Computed values

LiTa3O8(010) contacted by Ir3Si(101) was studied in r2SCAN+rVV10 with HSE06 band edges (remark: this method failed a lab check: a barrier's change between two metals on one substrate), where its Schottky barrier to the conduction band equals 1.33 eV and its Schottky barrier to the valence band equals 3.58 eV.
the GaAs(001)/Zn interface was studied in r2SCAN with HSE06 band edges (remark: this method failed a lab check: a barrier's change between two contacts on one III–V crystal; this method failed a lab check: a barrier's change between two nitrides or other such compounds on Si or Ge), where its Schottky barrier to the conduction band equals 0.67 eV and its Schottky barrier to the valence band equals 0.55 eV. Experimentally, Zn on GaAs has a Schottky barrier for electrons of 0.81 eV (film, 1e+16 carriers per cm³, MOCVD-grown GaAs, metal deposited in UHV, I-V) and a Schottky barrier for holes of 0.63 eV (p-type, before Zn penetrates native oxide layer).
H in an interstitial site at the interface of a ZrB2(0001) film with a GaN(0001) substrate (2.85 × 10¹⁴ atoms per square centimeter) was studied in HSE06 (remark: the reference site may not be converged; a lone dopant may differ; an idealized interface; the same calculation in r2SCAN failed its lab check on Si and Ge), where its bulk-to-interface segregation energy ΔE_seg (ZrB2 bulk reference) equals -1.88 eV.
Within r2SCAN+rVV10 with HSE06 band edges, ScAlN2(110) [wurtzite (10-10)] grown on GaP(110) is found to have a valence band offset of the film with respect to the substrate of -1.64 eV and a conduction band offset of the film with respect to the substrate of 0.36 eV.
Within r2SCAN+rVV10, Nb(110) on GaN(10−10) (wurtzite structure) (remark: this method failed its lab check) is found to have a separation work of 3.22 J/m^2, a min(W_sep, 2γ_metal) of 3.22 J/m^2 and a contact angle of 73 degrees.
Within r²SCAN, a crystalline Ti3TaC4 electrode on a-HfO2, with 2 O/nm² at the interface (remark: a learned potential made the glass) is found to have a workfunction of the detached gate metal of 4.812 eV and an unrelaxed work of adhesion of 3.645 J/m^2.
the Si(111)/MoSi2 interface, with segregated S was studied in r2SCAN with HSE06 band edges (remark: this method failed its lab check), where its Schottky barrier to the conduction band equals 0.42 eV and its Schottky barrier to the valence band equals 0.70 eV.
crystalline AuW on amorphous HfO2 with 2 O/nm² between them was studied in r²SCAN (remark: a learned potential made the glass; this method failed its lab check), where its metal gate effective work function equals 4.648 eV.
the Si(111)/Lu3Si5 interface, with segregated O was studied in r²SCAN, where its interface energy per unit area equals -1.41 J/m^2.
Bi2Te2Se(0001) grown on GdVO4(100) was studied in r2SCAN+rVV10 with HSE06 band edges (remark: 4f levels left out), where its valence band offset of the film with respect to the substrate equals 3.15 eV.
Within r2SCAN with HSE06 band edges, a crystalline ReTa electrode on a-Al2O3, with 7 O/nm² at the interface (remark: a learned potential made the glass; doubtful) is found to have a Schottky barrier to the valence band of 3.231 eV.
Within HSE06 + SOC, the Cd0.5625Hg0.4375S/InP heterojunction on MgS0.1875Se0.8125(110) is found to have a valence band offset of the first layer with respect to the second layer of -0.457 eV, a calculated band gap of the first layer of 1.270 eV and a calculated band gap of the second layer of 1.390 eV.
Within r2SCAN+rVV10, Pm-3m ScAl3(110) on P4/nmm Ta2Se(001) is found to have an ideal work of separation (W_sep) of 0.90 J/m^2, a minimum interfacial distance of 2.60 Å and a ΔΦ (film relative to the substrate) of -0.22 eV.
Pnma PtSi(101) on F-43m ZnSe(110) was studied in r2SCAN+rVV10 (remark: this method failed a lab check: work of separation), where its ideal work of separation (W_sep) equals 1.02 J/m^2.
a Zr5Si3(0001)/GaGeTe(0001) stack was studied in r2SCAN+rVV10 (remark: this method failed a lab check: work of separation), where its ideal work of separation (W_sep) equals 1.62 J/m^2.
Within r2SCAN+rVV10 with HSE06 band edges, Rb2TeCl6(100) contacted by ErSb(100) (remark: this method failed a lab check: a barrier's change between two metals on one substrate; 4f levels left out) is found to have a Schottky barrier to the conduction band of 1.08 eV and a Schottky barrier to the valence band of 1.99 eV.
Within r2SCAN+rVV10, a GeAsSe(001)/WO3(001) stack is found to have an ideal work of separation (W_sep) of 0.24 J/m^2, a minimum interfacial distance of 2.90 Å and an interface dipole barrier of -0.64 eV.
Within r2SCAN+rVV10 with HSE06 band edges, GaAs(110) contacted by SrPd2(110) (remark: this method failed a lab check: a barrier's change between two metals on one substrate) is found to have a Schottky barrier to the conduction band of 0.77 eV and a Schottky barrier to the valence band of 0.54 eV.
the a-Si0.7P0.3O2.15/GaN insulator-semiconductor interface was studied in dielectric-dependent PBE0 (remark: a learned potential made the glass), where its calculated insulator bandgap Eg equals 9.370 eV.
C2/c Ta2O5(100) on P41212 SiO2(101) was studied in r2SCAN+rVV10 with HSE06 band edges, where its valence band offset of the film with respect to the substrate equals 0.33 eV and its conduction band offset of the film with respect to the substrate equals -2.54 eV. Experimentally, the interface of SiO2 with Ta2O5 has a conduction band offset of 3.1 eV (in size, film).
Cr(110) on BaO-ended BaTiO3(001) (cubic perovskite structure) was studied in r2SCAN+rVV10 (remark: the interface didn't stay intact), where its interfacial separation equals 2.58 Å.
Within r²SCAN, the AlGaN2(000-1)/RuSb interface is found to have an interface energy per unit area of 2.14 J/m^2.
Within r2SCAN+rVV10 with HSE06 band edges, cubic C(100) grown on Si2N2O(110) is found to have a valence band offset of the film with respect to the substrate of 1.13 eV and a conduction band offset of the film with respect to the substrate of -0.21 eV.
the Si(001)/TaSi2 interface, with segregated Ba was studied in r2SCAN with HSE06 band edges (remark: this method failed its lab check), where its Schottky barrier to the conduction band equals 0.20 eV and its Schottky barrier to the valence band equals 0.92 eV.
Mo(110) bonded to N-terminated TaN(10−12) (tungsten carbide type) was studied in r2SCAN+rVV10, where its separation work equals 3.71 J/m^2, its min(W_sep, 2γ_metal) equals 3.71 J/m^2, its contact angle equals 84 degrees and its interfacial separation equals 1.37 Å.
ZnPS3/WSe2 bilayer was studied in r2SCAN+rVV10 with HSE06 band edges, where its conduction band offset of the top layer with respect to the bottom layer equals 0.179 eV.
BaGeF6(10-10) grown on SrO2(001) was studied in r2SCAN+rVV10 with HSE06 band edges, where its valence band offset of the film with respect to the substrate equals -4.31 eV and its conduction band offset of the film with respect to the substrate equals -0.46 eV.
Within r2SCAN+rVV10, Na(110) bonded to α-MoB-structured MoB(112) is found to have a separation work of 1.39 J/m^2, a min(W_sep, 2γ_metal) of 0.53 J/m^2, a contact angle of 0 degrees and an interfacial separation of 2.27 Å.
the a-HfO1.71N0.19/4H-SiC insulator-semiconductor interface was studied in r2SCAN with hybrid band edges (remark: a learned potential made the glass; this method failed a lab check: barrier for electrons), where its conduction band offset of the insulator with respect to the semiconductor equals 0.668 eV.
Within r2SCAN with HSE06 band edges, the Si(001)/Rh2Si interface, with segregated Y (remark: this method failed its lab check) is found to have a Schottky barrier to the conduction band of 0.59 eV and a Schottky barrier to the valence band of 0.53 eV.
Within r2SCAN+rVV10, P63/mmc V2AlC(0001) on R-3m BaTiF6(11-20) (remark: this method failed a lab check: work of separation) is found to have an ideal work of separation (W_sep) of 1.14 J/m^2.
a NbAu2(10-11)/AlN(10-10) stack was studied in r2SCAN+rVV10, where its minimum interfacial distance equals 2.16 Å and its interface dipole barrier equals 0.62 eV.